Simulation summary

Task: estimate the r²SCAN result for Gd3Pd3Sb2As [P3m1].
Answer: largest atomic magnetic moment 7.05 μ_B, net magnetization 0.00 T and energy of the lowest non-ferromagnetic order relative to the ferromagnetic state -5 meV per magnetic atom

Task: estimate the r2SCAN+U result for LiCo3Ge2O8 [C2/m].
Answer: largest atomic magnetic moment 3.00 μ_B, net magnetization 0.00 T and energy of the lowest non-ferromagnetic order relative to the ferromagnetic state -11.1 meV per magnetic atom

Task: estimate the r²SCAN result for ThFe2Si2C [P4/mmm] (remark: the magnetic order is undecided).
Answer: largest atomic magnetic moment 1.88 μ_B, net magnetization 0.00 T, absolute DOS spin polarization at E_F 0.0 % and energy of the lowest non-ferromagnetic order relative to the ferromagnetic state -1 meV per magnetic atom

Q: What does r²SCAN give for Rh6Pt3B [P-31m]?
A: The largest atomic magnetic moment is 0.31 μ_B, the net magnetization is 0.24 T, the absolute DOS spin polarization at E_F is 15 % and the energy of the lowest non-ferromagnetic order relative to the ferromagnetic state is 2 meV per magnetic atom.